{"compound": "Mg2Y3", "space_group": "P4/mmm", "method": "PET-MAD-S 1.6 (machine-learned potential)", "formation energy [eV per atom]": -0.09}
{"compound": "CdHg4Se5", "space_group": "I-4", "system": "-1.5% biaxial strain in the (001) plane", "method": "PBEsol", "theoretical band gap [eV]": 0.00}
{"compound": "Fe2CoMn3Ni2", "space_group": "R3m", "method": "PET-OMat-S (machine-learned potential)", "remark": "without LO-TO splitting", "highest zone-center phonon [cm⁻¹]": 279}
{"compound": "Al7GaP2As6", "space_group": "Pmm2", "method": "GFN1-xTB (tight binding)", "remark": "without LO-TO splitting", "highest zone-center phonon [cm⁻¹]": 416}
{"compound": "RhCuF6", "space_group": "C2/m", "system": "C2/m order with 100% unlike pairs", "method": "HSE06", "largest spin moment on one atom [μB]": 0.852}
{"compound": "Ag2FeSiS4", "space_group": "Pc", "system": "spins 90° spiral", "method": "AM05", "magnetic moment [μB per atom]": 0.00}
{"compound": "Ti2FeIr2PdTl2", "space_group": "P-4m2", "method": "TM", "theoretical band gap [eV]": 0.00}
{"compound": "BaHg2BiSb", "space_group": "P21/m", "method": "PET-OMat-S (machine-learned potential)", "shear modulus (Hill average) [GPa]": 4.46, "Young's modulus (Hill average) [GPa]": 12.79, "Poisson's ratio (Hill average)": 0.436, "longitudinal speed of sound in a polycrystal [km/s]": 2.119, "transverse speed of sound in a polycrystal [km/s]": 0.715, "elastic Debye temperature [K]": 75.41}